Calculated properties

Task: estimate the r2SCAN result for ZnGe2P2 [I41/amd].
Answer: formation energy -0.18 eV/atom

Task: estimate the r2SCAN result for tetragonal Ca1 O4 Sr1 [P4/mmm].
Answer: formation energy -2.06 eV/atom

Q: What does r²SCAN+rVV10 give for Zn6As3Br2Cl [I212121]?
A: The formation energy is -0.53 eV/atom.

Task: estimate the r2SCAN result for tetragonal Al1 Zn2 [I4/mmm].
Answer: formation energy 0.04 eV/atom

Q: What does r²SCAN+rVV10 give for orthorhombic Ga1 Na1 Te2 [Fdd2] (spin polarization neglected)?
A: The formation energy is -0.69 eV/atom.

Task: estimate the r²SCAN+D4 result for trigonal Sb25 Te12 [P3̄m1].
Answer: formation energy -0.04 eV/atom

Task: estimate the HSE06 result for hexagonal B1 Na3 O3 [P6₃/m].
Answer: formation energy -1.99 eV/atom

Q: What does r2SCAN give for rhombohedral Ge1 I1 Sb1 Te2 [R3̄m]?
A: The formation energy is -0.15 eV/atom.

Task: estimate the r2SCAN result for tetragonal Mo1 Si1 Ta2 [P4₂/nbc].
Answer: formation energy -0.37 eV/atom

Q: What does HSEsol give for monoclinic I1 K1 Mg16 Te31 Zn15 [Cm]?
A: The formation energy is -0.79 eV/atom.

Task: estimate the optB86b-vdW result for trigonal In1 S2 [P3̄m1].
Answer: formation energy -0.28 eV/atom

Q: What does PBEsol give for tetragonal Fe1 Si1 Tb1 [P4/nmm]?
A: The formation energy is -0.69 eV/atom.

Task: estimate the r2SCAN result for monoclinic Ca3 Lu8 O16 Sr1 [Pm].
Answer: formation energy -3.64 eV/atom

Experiment gives As2O3 (P21/c) a formation enthalpy of -156.29 kcal/mol (monoclinic, 298 K).
Task: estimate the r2SCAN result for claudetite As₂O₃ [P2₁/c].
Answer: formation energy -1.26 eV/atom

Q: What does r²SCAN+rVV10 give for triclinic Lu14 Te18 Zr1 [P1]?
A: The formation energy is -1.42 eV/atom.

Q: What does r2SCAN give for rhombohedral La3 Ni4 O12 [R3̄c]?
A: The formation energy is -1.95 eV/atom.

Task: estimate the r2SCAN result for cubic double perovskite Sr₂AlSbO₆.
Answer: formation energy -2.79 eV/atom

Task: estimate the r2SCAN result for tetragonal As1 Nb1 [P4/nmm].
Answer: formation energy -0.62 eV/atom

Q: What does r2SCAN give for Pd2PtGe3 [Pnma]?
A: The formation energy is -0.45 eV/atom.

Q: What does r2SCAN give for TlNb3O8 [P21/m]?
A: The formation energy is -2.66 eV/atom.

Q: What does r²SCAN+rVV10 give for trigonal Al6 C9 Sb2 Tl1 Zr6 [P3̄m1] (spin polarization neglected)?
A: The formation energy is -0.62 eV/atom.

Q: What does HSE06 give for Sr14Ti15SnO45 [P4] (no spin)?
A: The formation energy is -3.21 eV/atom.

Q: What does r2SCAN give for tetragonal Ga1 Rh3 Se6 [I4₁/amd]?
A: The formation energy is -0.55 eV/atom.

Q: What does r²SCAN+rVV10 give for orthorhombic Ag2 Cd2 H4 I8 N1 Rb1 [P222]?
A: The formation energy is -0.65 eV/atom.